Simulation summary

tetragonal tantalum dioxide (100) on top of corundum-type Mg$_{4}$Nb$_{2}$O$_{9}$(0001); r2SCAN+rVV10; shortest nearest-neighbor distance across the interface: 1.99 angstrom; interface dipole potential: 0.0741 eV
tetragonal copper indium diselenide (110) on top of cubic indium phosphide (110); r2SCAN+rVV10; work of interfacial separation: 1.37 J/m2; shortest nearest-neighbor distance across the interface: 2.23 angstrom; interface dipole potential: 0.161 eV